SevenNet-l3i5 (machine-learned potential) run on Bi3SbTe3Se3, atomically thin sheet finished: formation energy = -0.28 eV/atom
PBE run on GaAlO3 (R-3) finished: formation energy = -2.38 eV/atom
r²SCAN run on lanthanum yttrium oxide (No. 156) (remark: doubtful: it includes the strain energy of another functional's geometry) finished: formation energy = -3.79 eV/atom
SCAN run on NbNO (I41md) (remark: doubtful: it includes the strain energy of another functional's geometry) finished: formation energy = -1.97 eV/atom